DFT results

## C10H16N10S2Zn in C2/c
r2SCAN+rVV10 shifted to the HSE06 gap results
zero-frequency electronic refractive index: 1.68
high-frequency dielectric constant: 2.83
refractive index at 589 nm: 1.71
birefringence in the long-wavelength limit: 0.280
birefringence Δn at 589 nm: 0.310
Abbe number Vd: 33

## ZnVP2O7 in P-1
r2SCAN+U results
Vzz(Zn): 5.75 ×10²¹ V/m²
electric field gradient asymmetry η at the zinc nucleus: 0.85
magnitude of the Zn quadrupole coupling constant: 17.0 MHz
maximum zinc nuclear quadrupole resonance (NQR) frequency: 4.60 MHz
Vzz(V): 1.85 ×10²¹ V/m²
electric field gradient asymmetry η at the vanadium nucleus: 0.77

## Y4Rh3Au in P4/mmm
r²SCAN results
K0: 109 GPa

## CsLiRuF6 in P312
r²SCAN results
Vzz(Cs): -13.6 ×10²¹ V/m²
electric field gradient asymmetry η at the cesium nucleus: 0.00
magnitude of the Cs quadrupole coupling constant: 1.13 MHz
maximum cesium nuclear quadrupole resonance (NQR) frequency: 0.242 MHz
Vzz(Li): 0.011 ×10²¹ V/m²
electric field gradient asymmetry η at the lithium nucleus: 0.00